Simulation summary

With r2SCAN on HSE06 geometries, we obtain for the Ge_C–Be_C center in carbon (Fd3̄m) (-1 charge state, S = 1/2, near-C3v symmetry) a net unpaired spin on all beryllium atoms combined of 0.20 electrons, a net unpaired spin on all carbon atoms combined of 0.53 electrons and a net unpaired spin on all germanium atoms combined of 0.27 electrons.